Simulation summary

Crystal	System	Method	Remark	Result
amorphous form of InGaZnO4	In atom (bonded to 6 O; 3.64 Å from the defect) at an O vacancy holding one H (charge -1; as H on metal; the missing O was bonded to 2 In and 1 Zn; nearest metals In at 1.9 Å, Zn at 2.2 Å, In at 2.2 Å, Ga at 3.3 Å and Ga at 3.6 Å)	HSE06 on r2SCAN geometries	such values missed their lab check, which had only other elements; a learned potential made the glass; it may ionize in a larger cell; metals trap two of the electrons, and in HSE06 such forms are almost never as stable as charge +1; includes a lasting rearrangement of the glass	¹¹⁵In NQCC (C_Q) -212 MHz
amorphous In-Zn oxide (In:Zn = 2:1)	In atom (bonded to 5 O; 3.74 Å from the defect) at an O vacancy holding two H (charge 0; as two H on metals; the missing O was bonded to 2 In and 2 Zn; nearest metals In at 2.1 Å, Zn at 2.2 Å, Zn at 2.3 Å, In at 2.3 Å and Zn at 3.3 Å)	HSE06 on r2SCAN geometries	such values missed their lab check, which had only other elements; a learned potential made the glass	¹¹⁵In NQCC (C_Q) 213 MHz
amorphous In-Ga-Zn oxide (In:Ga:Zn = 10:1:1)	In atom (bonded to 6 O at 2.12 to 2.42 Å), defect-free, quenched sample 4	LAK on r2SCAN geometries	such values missed their lab check, which had only other elements; a learned potential made the glass	¹¹⁵In NQCC (C_Q) 171 MHz
amorphous In-Ga-Zn oxide (In:Ga:Zn = 1:1:2)	In atom (bonded to 6 O; to 5 O without the defect; 2.60 Å from the defect) at an O vacancy holding one H (charge +1; as H on metal; the missing O was bonded to 2 In and 2 Zn; nearest metals In at 1.9 Å, Zn at 2.5 Å, In at 2.6 Å, Zn at 3.0 Å and Zn at 3.4 Å)	r2SCAN	such values missed their lab check, which had only other elements; a learned potential made the glass	¹¹⁵In NQCC (C_Q) -225 MHz; asymmetry parameter η of the electric field gradient tensor 0.28
amorphous In-Ga-Zn oxide (In:Ga:Zn = 3:1:1)	In atom (bonded to 7 O at 2.06 to 2.44 Å), defect-free, quenched sample 1	HSE06 on r2SCAN geometries	such values missed their lab check, which had only other elements; a learned potential made the glass	¹¹⁵In NQCC (C_Q) -360 MHz
amorphous In-Ga-Zn oxide (In:Ga:Zn = 5:1:6)	In atom (bonded to 4 O at 2.05 to 2.10 Å), defect-free, quenched sample 2	HSE06 on r2SCAN geometries	such values missed their lab check, which had only other elements; a learned potential made the glass	¹¹⁵In NQCC (C_Q) 165 MHz
In-Ga-Zn oxide (amorphous, 2:1:1 metal atomic ratio)	In atom (bonded to 6 O at 2.08 to 2.42 Å), defect-free, quenched sample 2	r2SCAN	such values missed their lab check, which had only other elements; a learned potential made the glass	¹¹⁵In NQCC (C_Q) 285 MHz; asymmetry parameter η of the electric field gradient tensor 0.61
amorphous In-Ga-Zn oxide (In:Ga:Zn = 1:2:1)	In atom (bonded to 5 O; to 6 O without the defect; 3.66 Å from the defect) at an O vacancy (charge +2; the missing O was bonded to 1 Ga and 3 Zn; nearest metals Zn at 2.2 Å, Zn at 2.4 Å, Ga at 2.7 Å, Zn at 2.9 Å and In at 3.5 Å)	HSE06 on r2SCAN geometries	such values missed their lab check, which had only other elements; a learned potential made the glass; the sign means little, as η is near 1	¹¹⁵In NQCC (C_Q) -165 MHz
In-Ga-Zn oxide (amorphous, 3:1:2 metal atomic ratio)	In atom (bonded to 5 O; 2.41 Å from the defect) at an O vacancy (charge +2; the missing O was bonded to 4 In; nearest metals In at 2.0 Å, In at 2.3 Å, In at 2.4 Å, In at 2.4 Å and Ga at 3.3 Å)	HSE06 on r2SCAN geometries	such values missed their lab check, which had only other elements; a learned potential made the glass; includes a lasting rearrangement of the glass	¹¹⁵In NQCC (C_Q) 224 MHz
amorphous form of In2O3	In atom (bonded to 6 O; 3.77 Å from the defect) at an O vacancy (charge +2; the missing O was bonded to 4 In; nearest metals In at 2.2 Å, In at 2.5 Å, In at 2.9 Å, In at 3.0 Å and In at 3.6 Å)	r2SCAN	such values missed their lab check, which had only other elements; a learned potential made the glass	¹¹⁵In NQCC (C_Q) 143 MHz; asymmetry parameter η of the electric field gradient tensor 0.34
amorphous In-Ga-Zn oxide (In:Ga:Zn = 2:1:2)	In atom (bonded to 5 O; 3.81 Å from the defect) at an O vacancy (charge 0; the missing O was bonded to 3 In and 1 Ga; nearest metals Ga at 1.8 Å, In at 2.0 Å, In at 2.4 Å, In at 2.5 Å and Ga at 3.5 Å)	HSE06 on r2SCAN geometries	such values missed their lab check, which had only other elements; a learned potential made the glass	¹¹⁵In NQCC (C_Q) 238 MHz
amorphous In-Zn-O with In:Zn = 1:3	In atom (with a share of the trapped electrons; neighbours O at 2.11, 2.24, 2.26 and 2.44 Å; nearest metal Zn at 2.74 Å; 1.89 Å from the defect) at an O vacancy (charge 0; the missing O was bonded to 1 In and 3 Zn; nearest metals Zn at 1.7 Å, In at 1.9 Å, Zn at 2.1 Å, Zn at 2.4 Å and Zn at 3.2 Å)	LAK on r2SCAN geometries	such values missed their lab check, which had only other elements; a learned potential made the glass; it may ionize in a larger cell	¹¹⁵In NQCC (C_Q) -235 MHz; asymmetry parameter η of the electric field gradient tensor 0.18
In-Ga-Zn oxide (amorphous, 4:2:3 metal atomic ratio)	In atom (bonded to 5 O and 1 H; to 6 O without the defect; 1.91 Å from the defect) at interstitial H (charge -1; as H on metal; nearest metals In at 1.9 Å, In at 1.9 Å, Zn at 3.5 Å, Zn at 3.5 Å and In at 3.6 Å)	HSE06 on r2SCAN geometries	such values missed their lab check, which had only other elements; a learned potential made the glass; usually not the lowest form at this charge; includes a lasting rearrangement of the glass	¹¹⁵In NQCC (C_Q) 114 MHz
In-Ga-Zn oxide (amorphous, 3:2:1 metal atomic ratio)	In atom (bonded to 6 O; 2.44 Å from the defect) at an O vacancy (charge +2; the missing O was bonded to 2 In and 1 Ga; nearest metals In at 2.0 Å, In at 2.4 Å, Ga at 2.6 Å, Ga at 3.0 Å and Ga at 3.4 Å)	LAK on r2SCAN geometries	such values missed their lab check, which had only other elements; a learned potential made the glass	¹¹⁵In NQCC (C_Q) -155 MHz
amorphous In-Zn-O with In:Zn = 1:2	In atom (bonded to 6 O; 3.62 Å from the defect) at an O vacancy holding one H (charge -1; as H on metal; the missing O was bonded to 1 In and 2 Zn; nearest metals Zn at 1.8 Å, Zn at 2.0 Å, In at 2.2 Å, In at 3.2 Å and Zn at 3.3 Å)	LAK on r2SCAN geometries	such values missed their lab check, which had only other elements; a learned potential made the glass; it may ionize in a larger cell; metals trap two of the electrons, and in HSE06 such forms are almost never as stable as charge +1	¹¹⁵In NQCC (C_Q) 120 MHz
amorphous In-Ga-O with In:Ga = 1:1	In atom (bonded to 6 O; 3.42 Å from the defect) at interstitial H (charge -1; as a hydroxyl; nearest metals Ga at 2.5 Å, In at 2.6 Å, Ga at 2.8 Å, In at 3.2 Å and In at 3.3 Å)	r2SCAN	such values missed their lab check, which had only other elements; a learned potential made the glass; metals trap two of the electrons, and in HSE06 such forms are almost never as stable as charge +1	¹¹⁵In NQCC (C_Q) 255 MHz; asymmetry parameter η of the electric field gradient tensor 0.40